Q: What does HSEsol give for TaW$_{2}$Mo (Imm2)?
A: The DOS within ~0.2 eV of E$_{F}$ is 0.294 states/eV per atom and the mean magnitude of the group velocity on the Fermi surface is 9.132 10⁵ m/s.

Task: estimate the TM result for Hf$_{2}$RhAu$_{3}$ (P4mm).
Answer: DOS within ~0.2 eV of E$_{F}$ 0.466 states/eV per atom

Task: estimate the HSE06+D3(BJ) result for ordered Zr$_{0.5}$Ti$_{0.5}$Se$_{2}$ (P2/m) (-3% uniaxial deformation along [010], cell otherwise fixed).
Answer: DOS within ~0.2 eV of E$_{F}$ 0.082 states/eV per atom, strain energy E$_{s}$ 8.590 meV per atom and uniaxial stress (tension positive) -4.091 GPa

Q: What does PBEsol give for Mn$_{3}$Rh (Pm$\bar{3}$m) ((001) biaxial strain, ε = +0.75%) (remark: doubtful)?
A: The DOS within ~0.2 eV of E$_{F}$ is 0.907 states/eV per atom, the mean magnitude of the group velocity on the Fermi surface is 3.647 10⁵ m/s, the spin polarization around the Fermi energy is -9.70 %, the largest local spin magnetic moment μ$_{spin}$ is 2.415 Bohr magnetons, the strain energy E$_{s}$ is -99.76 meV per atom and the average in-plane normal stress (+ tensile, − compressive) is -4.628 GPa.
Experiment gives unstrained Mn3Rh (cubic, Pm-3m) an ordered moment of 3.5 μB (for Mn, 4.2 K).